DFT results

formula, symmetry, method, result
AtC2Sr2, C2/c, r2SCAN+rVV10, mean Bader charge (Sr) 1.43 e; mean Bader charge (C) -1.01 e; mean Bader charge (At) -0.85 e
B4MoSc, Immm, DFT (r2SCAN), mean Bader charge (Sc) 1.57 e; mean Bader charge (Mo) 0.97 e; mean Bader charge (B) -0.64 e